First-principles data

| Formula | Space group | System | Method | Remark | Result |
|---|---|---|---|---|---|
| cubic HfPdCuIn | F-43m | +1.5% (110) biaxial strain | HSE03 | - | calculated bandgap energy 0.00 eV |
| trigonal TaVN | P-3m1 | - | HSE06 | - | calculated bandgap energy 0.00 eV |
| InGa3P3Sb | P3m1 | at 2 GPa | HSE06 | - | calculated smallest valence-to-conduction band gap at the same k-point 0.379 eV |
| rhombohedral AgBr3 | R-3m | - | HSE06 | - | calculated smallest valence-to-conduction band gap at the same k-point 1.544 eV |
| Ca4CdCuO6 | C2/m | - | PBEsol+DMFT | - | calculated bandgap energy 1.99 eV |
| monoclinic Ge2SSe3 | Cm | - | HSE06+D3(BJ) | doubtful | harmonic average of the effective mass of holes over crystal directions 0.551 m_0 |
| trigonal K2CuIrH6 | P-3m1 | +1% (0001) biaxial strain, out-of-plane dimension fixed | vdW-DF-cx | without LO-TO splitting | highest optical phonon frequency at Γ 1931 cm⁻¹ |
| trigonal ScAlN2 | P3m1 | - | HSE06 | - | calculated smallest valence-to-conduction band gap at the same k-point 4.480 eV |